First-principles data

TbScSe2 (R-3m) by r2SCAN → density 6.79 g/cm³, energy above competing phases 25 meV/atom, states at Fermi level 0.54 per eV per atom
GdMnFeO5 (Pbam) by r2SCAN → density 6.44 g/cm³, energy above competing phases -37 meV/atom, cohesive energy 5.80 eV/atom